1. SrBi2O6 [P-31m]: r2SCAN meta-GGA median photon energy hν for optical transitions 7.607 eV
2. tetragonal Mn4Ni4PdPt [P4/m, tetragonal]: DFT (PBEsol) Hill-averaged Poisson ratio 0.324, vL (polycrystal) 5.326 km/s, transverse sound velocity vt of the polycrystalline aggregate 2.716 km/s, elastic Debye temperature θD 392.1 K
3. trigonal Cs2F6LiRh [P-3m1, trigonal], under uniaxial strain of +2% in the [11-20] direction: DFT (PBEsol) energy difference ΔE with respect to the unstrained lattice 0.701 meV per atom, uniaxial stress (tension positive) 0.662 GPa
4. C3H12InN [R3m]: RS-DDH theoretical VBM–CBM gap 7.49 eV